Calculations on CrV₂O₅ in Cmcm with r2SCAN yield a formation enthalpy of -2.55 eV per atom.

With r²SCAN+rVV10, we obtain for BiZr₄Te₃ in Pmmn a shear elastic modulus of 36 GPa and an E of 87 GPa.

Calculations on Sn₃VMo₃SbO₁₆ in P2₁/m with r2SCAN yield a crystallographic density Dx of 4.31 g/cm3 and an atomization energy per atom of 5.24 eV per atom.

Calculations on Ca₄Bi₂O in I4̄2d with HSE06 with spin-orbit coupling yield a calculated E_gap of 0.67 eV.

Calculations on Ca₂Bi₂O₇(101̄0) surface in P3₁21 with r2SCAN yield a surface energy of 1.10 J m⁻².

With r2SCAN, we obtain for Mn₄BAs₂ in I4/mcm a highest magnetic moment on any atom of 3.01 μ_B, a magnetisation μ0M of 1.51 T, an unsigned degree of spin polarisation at EF of 41 % and an energy of the lowest non-ferromagnetic order relative to the ferromagnetic state of 19 meV per magnetic atom.

With r2SCAN, we obtain for FeCoAl₂(100) surface in I4/mmm a work function of 4.82 eV.

With r2SCAN, we obtain for Rb₂CuI₃ in Pnma a magnetic moment of 0.00 μ_B/atom.